Within HSE06 on r2SCAN geometries, an H atom (neighbours Zn at 1.64 Å (which has 3 O), Zn at 1.64 Å (3 O); nearest O at 2.59 and 2.67 Å) at interstitial H (charge -1; as H on metal; nearest metals Zn at 1.6 Å, Zn at 1.6 Å, Ga at 2.7 Å, Ga at 3.0 Å and Ga at 3.4 Å) in amorphous Ga-Zn oxide (Ga:Zn = 1:1) (remark: such values missed their lab check, which had only other elements; a learned potential made the glass; usually not the lowest form at this charge; includes a lasting rearrangement of the glass) is found to have a quadrupole coupling C_Q of ²H of 0.094 MHz and a field-gradient asymmetry η of 0.18.
Within DFT-r2SCAN, an H atom (of a hydroxyl; nearest O at 0.969 and 2.10 Å; its O has Zn at 2.07 Å (which has 5 O), Zn at 2.07 Å (5 O), Zn at 2.11 Å (4 O)) at interstitial H (charge -1; as a hydroxyl; nearest metals Zn at 2.4 Å, Zn at 2.5 Å, Zn at 2.6 Å, Zn at 2.6 Å and Zn at 2.8 Å) in a-GaZnO (Ga:Zn = 1:5) (remark: such values missed their lab check, which had only other elements; a learned potential made the glass; it may ionize in a larger cell; metals trap two of the electrons, and in HSE06 such forms are almost never as stable as charge +1; includes a lasting rearrangement of the glass) is found to have a quadrupole coupling C_Q of ²H of 0.287 MHz and a field-gradient asymmetry η of 0.05.
Within DFT-r2SCAN, an H atom (neighbours Ga at 1.54 Å (which has 3 O), Zn at 2.07 Å (4 O); nearest O at 2.17 and 2.71 Å) at an O vacancy holding one H (charge +1; as H on metal; the missing O was bonded to 2 Ga and 1 Zn; nearest metals Ga at 2.1 Å, Zn at 2.4 Å, Ga at 2.5 Å, Ga at 2.6 Å and Zn at 3.2 Å) in amorphous Ga-Zn oxide (Ga:Zn = 2:1) (remark: such values missed their lab check, which had only other elements; a learned potential made the glass) is found to have a quadrupole coupling C_Q of ²H of 0.075 MHz and a field-gradient asymmetry η of 0.23.
An H atom (of a hydroxyl; nearest O at 0.998 and 1.68 Å; its O has Ga at 1.99 Å (which has 5 O), Ga at 1.99 Å (4 O), Ga at 2.03 Å (5 O)) at an O vacancy with two H 4.2 and 7.2 Å away (charge +2; as one H on metal and a hydroxyl; the missing O was bonded to 3 Ga; the metals nearest to the vacant site are Ga at 1.9 Å, Ga at 2.2 Å, Ga at 2.3 Å, Ga at 3.0 Å and Ga at 3.0 Å) in a-InGaO (In:Ga = 1:5) was studied in HSE06 on r2SCAN geometries (remark: such values missed their lab check, which had only other elements; a learned potential made the glass), where its quadrupole coupling C_Q of ²H equals 0.191 MHz and its field-gradient asymmetry η equals 0.14.
Within LAK on r2SCAN geometries, an H atom (neighbours Ga at 1.63 Å (which has 4 O), Ga at 1.78 Å (4 O); nearest O at 2.38 and 2.41 Å) at interstitial H (charge -1; as H on metal; nearest metals Ga at 1.6 Å, Ga at 1.8 Å, Ga at 2.8 Å, Ga at 2.9 Å and Ga at 3.0 Å) in amorphous Ga2O3 (remark: such values missed their lab check, which had only other elements; a learned potential made the glass; usually not the lowest form at this charge) is found to have a quadrupole coupling C_Q of ²H of 0.072 MHz and a field-gradient asymmetry η of 0.36.
Within DFT-r2SCAN, an H atom (of a hydroxyl; nearest O at 0.999 and 1.57 Å; its O has In at 2.06 Å (which has 6 O), In at 2.12 Å (6 O)) at interstitial H (charge -1; as a hydroxyl; nearest metals Zn at 2.6 Å, In at 2.6 Å, In at 2.9 Å, In at 2.9 Å and In at 3.0 Å) in a-In–Ga–Zn–O with cation ratio In:Ga:Zn = 2:1:2 (remark: such values missed their lab check, which had only other elements; a learned potential made the glass; it may ionize in a larger cell; metals trap two of the electrons, and in HSE06 such forms are almost never as stable as charge +1) is found to have a quadrupole coupling C_Q of ²H of 0.194 MHz and a field-gradient asymmetry η of 0.07.
Within HSE06 on r2SCAN geometries, an H atom (neighbours In at 1.82 Å (which has 5 O), Zn at 2.10 Å (4 O); nearest O at 2.61 and 2.80 Å) at an O vacancy holding one H (charge -1; as H on metal; the missing O was bonded to 1 In and 3 Zn; nearest metals Zn at 2.2 Å, Zn at 2.2 Å, Zn at 2.2 Å, In at 2.3 Å and Zn at 2.7 Å) in amorphous In-Zn oxide (In:Zn = 1:1) (remark: such values missed their lab check, which had only other elements; a learned potential made the glass; it may ionize in a larger cell; metals trap two of the electrons, and in HSE06 such forms are almost never as stable as charge +1) is found to have a quadrupole coupling C_Q of ²H of 0.050 MHz and a field-gradient asymmetry η of 0.15.
Within LAK on r2SCAN geometries, an H atom (of a hydroxyl; nearest O at 0.986 and 1.74 Å; its O has Ga at 2.12 Å (which has 5 O), In at 2.19 Å (6 O), In at 2.29 Å (6 O)) at interstitial H (charge +1; as a hydroxyl; nearest metals Ga at 2.7 Å, Ga at 2.7 Å, In at 2.8 Å, In at 2.8 Å and In at 3.0 Å) in a-In–Ga–Zn–O with cation ratio In:Ga:Zn = 4:1:1 (remark: such values missed their lab check, which had only other elements; a learned potential made the glass) is found to have a quadrupole coupling C_Q of ²H of 0.228 MHz and a field-gradient asymmetry η of 0.03.
An H atom (neighbours Ga at 1.52 Å (which has 3 O); nearest O at 2.31 and 2.80 Å) at an O vacancy holding two H (charge 0; as two H on metals; the missing O was bonded to 3 Ga; nearest metals Ga at 1.9 Å, Ga at 2.1 Å, Ga at 2.6 Å, Ga at 3.0 Å and Ga at 3.4 Å) in a-GaZnO (Ga:Zn = 5:1) was studied in DFT-r2SCAN (remark: such values missed their lab check, which had only other elements; a learned potential made the glass), where its quadrupole coupling C_Q of ²H equals 0.087 MHz and its field-gradient asymmetry η equals 0.07.
Within DFT-r2SCAN, an H atom (of a hydroxyl; nearest O at 0.993 and 1.86 Å; its O has Zn at 1.99 Å (which has 4 O), Zn at 1.99 Å (3 O), Zn at 2.25 Å (4 O)) at an O vacancy holding two H (charge +2; as one H on metal and a hydroxyl; the missing O was bonded to 4 Zn; nearest metals Zn at 1.9 Å, Zn at 1.9 Å, Zn at 2.1 Å, Zn at 3.2 Å and Zn at 3.4 Å) in amorphous In-Zn oxide (In:Zn = 1:3) (remark: such values missed their lab check, which had only other elements; a learned potential made the glass) is found to have a quadrupole coupling C_Q of ²H of 0.216 MHz and a field-gradient asymmetry η of 0.04.
An H atom (neighbours In at 1.88 Å (which has 5 O), In at 2.20 Å (5 O); nearest O at 2.76 and 2.79 Å) at an O vacancy holding one H (charge -1; as H on metal; the missing O was bonded to 2 In, 1 Ga and 1 Zn; nearest metals In at 2.0 Å, In at 2.2 Å, Zn at 2.5 Å, Ga at 3.0 Å and Zn at 3.1 Å) in a-In–Ga–Zn–O with cation ratio In:Ga:Zn = 2:1:3 was studied in DFT-r2SCAN (remark: such values missed their lab check, which had only other elements; a learned potential made the glass; metals trap two of the electrons, and in HSE06 such forms are almost never as stable as charge +1), where its quadrupole coupling C_Q of ²H equals 0.046 MHz and its field-gradient asymmetry η equals 0.07.
Within LAK on r2SCAN geometries, an H atom (neighbours Ga at 1.66 Å (which has 3 O), Zn at 1.96 Å (4 O), In at 2.43 Å (5 O); nearest O at 2.54 and 2.58 Å) at an O vacancy holding one H (charge +1; as H on metal; the missing O was bonded to 2 In, 1 Ga and 1 Zn; nearest metals Ga at 1.9 Å, Zn at 2.1 Å, In at 2.3 Å, In at 2.7 Å and In at 3.2 Å) in a-In–Ga–Zn–O with cation ratio In:Ga:Zn = 3:2:1 (remark: such values missed their lab check, which had only other elements; a learned potential made the glass) is found to have a quadrupole coupling C_Q of ²H of 0.062 MHz and a field-gradient asymmetry η of 0.31.
An H atom (neighbours Ga at 1.57 Å (which has 4 O), In at 2.10 Å (3 O); nearest O at 2.41 and 2.69 Å) at an O vacancy holding one H (charge -1; as H on metal; the missing O was bonded to 1 In and 2 Ga; nearest metals In at 1.5 Å, Ga at 2.1 Å, Ga at 2.1 Å, In at 3.2 Å and Ga at 3.4 Å) in amorphous In-Ga oxide (In:Ga = 2:1) was studied in DFT-r2SCAN (remark: such values missed their lab check, which had only other elements; a learned potential made the glass; the structure isn't a minimum in HSE06; it may ionize in a larger cell; metals trap two of the electrons, and in HSE06 such forms are almost never as stable as charge +1), where its quadrupole coupling C_Q of ²H equals 0.079 MHz and its field-gradient asymmetry η equals 0.13.
An H atom (neighbours Zn at 1.66 Å (which has 3 O), In at 2.06 Å (5 O); nearest O at 2.65 and 2.75 Å) at an O vacancy holding one H (charge -1; as H on metal; the missing O was bonded to 2 In and 2 Zn; nearest metals Zn at 1.9 Å, In at 2.1 Å, Zn at 2.4 Å, In at 2.5 Å and Zn at 2.9 Å) in a-InZnO (In:Zn = 1:2) was studied in HSE06 on r2SCAN geometries (remark: such values missed their lab check, which had only other elements; a learned potential made the glass; it may ionize in a larger cell; metals trap two of the electrons, and in HSE06 such forms are almost never as stable as charge +1; includes a lasting rearrangement of the glass), where its quadrupole coupling C_Q of ²H equals 0.048 MHz and its field-gradient asymmetry η equals 0.41.
An H atom (neighbours In at 1.83 Å (which has 5 O), In at 1.91 Å (5 O); nearest O at 2.45 and 2.56 Å) at interstitial H (charge -1; as H on metal; nearest metals In at 1.8 Å, In at 1.9 Å, Zn at 2.7 Å, Zn at 3.0 Å and In at 3.2 Å) in a-In–Ga–Zn–O with cation ratio In:Ga:Zn = 2:1:1 was studied in DFT-r2SCAN (remark: such values missed their lab check, which had only other elements; a learned potential made the glass; usually not the lowest form at this charge), where its quadrupole coupling C_Q of ²H equals 0.056 MHz and its field-gradient asymmetry η equals 0.40.
Within DFT-r2SCAN, an H atom (of a hydroxyl; nearest O at 1.005 and 2.85 Å; its O has Ga at 1.89 Å (which has 4 O), Zn at 2.14 Å (5 O), In at 2.27 Å (5 O); H at 1.286 Å) at two interstitial H from a split H2 (charge 0; as one H on metal and a hydroxyl; the metals nearest to either H are Zn at 1.7 Å, Zn at 1.8 Å, Ga at 2.3 Å, Zn at 2.5 Å and In at 2.7 Å) in a-In–Ga–Zn–O with cation ratio In:Ga:Zn = 1:3:6 (remark: such values missed their lab check, which had only other elements; a learned potential made the glass) is found to have a quadrupole coupling C_Q of ²H of 0.196 MHz and a field-gradient asymmetry η of 0.06.